Computed values

With HSE06 on r2SCAN geometries, we obtain for a recoiling O atom in InGaZnO4 (layered, Ga/Zn-ordered structure, axes b < a < c, bonded to 3 In and 1 Zn, 182-atom cell at 0 K, kicked about 3° off [010], 43° from pointing at a bonded neighbour, on a line that passes 0.2 Å from the O atom 3.3 Å ahead, one trajectory after a recoil of 14.3 eV) (remark: not checked against measurements; may depend on the k-points and the cell's size) an E_stored (relaxed defect configuration) of 6.33 eV.